Simulation summary

* CO adsorbed on α-cristobalite SiO2(101) with 2.4 OSiMe3 and 2.4 OH per nm², coverage 0.61 per nm², intact: rev-vdW-DF2//r2SCAN+rVV10 (remark: not checked against measurements; one of several forms of this termination) adsorption energy E_ads (negative = exothermic) -0.25 eV